{"formula": "Sr3P2O2S6", "sg": "P-3m1", "xc": "HSE06", "calculated energy band gap [eV]": 2.8}
{"formula": "Na2(HPO3F)2·5H2O", "sg": "C2/c", "xc": "HSE06", "calculated energy band gap [eV]": 7.3}
{"formula": "Be2SnSiP4", "sg": "I-4", "xc": "HSE06", "calculated energy band gap [eV]": 1.6}
{"formula": "C10H16N2O3S4", "sg": "C2/c", "xc": "r²SCAN+rVV10", "calculated energy band gap [eV]": 3.1}
{"formula": "Zn2(BO3)Cl", "sg": "R-3c", "xc": "HSE06", "calculated energy band gap [eV]": 5.4}
{"formula": "RbCeCdSe3", "sg": "Cmcm", "xc": "r²SCAN+rVV10", "calculated energy band gap [eV]": 1.0}
{"formula": "ScHfSe3", "sg": "C2/m", "xc": "HSE06", "calculated energy band gap [eV]": 0.0}
{"formula": "HfZrTiPd4As4", "sg": "Pm", "xc": "r2SCAN", "calculated energy band gap [eV]": 0.0}
{"formula": "La3IrC4", "sg": "C2/m", "xc": "r2SCAN", "calculated energy band gap [eV]": 0.0}
{"formula": "La5As2O10Cl", "sg": "C2/m", "xc": "r2SCAN", "calculated energy band gap [eV]": 3.6}
{"formula": "YbO(OH)", "sg": "Pnma", "xc": "HSE06", "calculated energy band gap [eV]": 5.1}
{"formula": "monoclinic CsHSO4", "xc": "r2SCAN", "calculated energy band gap [eV]": 6.3}